Computed values

With PBEsol ΔSCF on r2SCAN+rVV10 geometries, we obtain for a surface Si atom (bonded to 3 Si, and to N of the adsorbate; 0.2 Å below the adsorbate-free surface's top heavy atom) beside intact adsorbed Sn(NMe2)4 on clean Si(100)-p(2×2) with buckled dimers (at a coverage of 0.85/nm²) (remark: its lab check passed, but had no case like this; at best metastable, as a reacted form is lower) a Si 2p3/2 core-level binding energy (CLBE, from the surface's pre-adsorption vacuum level, aligned to one measured peak) of 105.01 eV and an EB(Si 2p3/2) − EB(substrate Si 2p3/2) of 0.67 eV.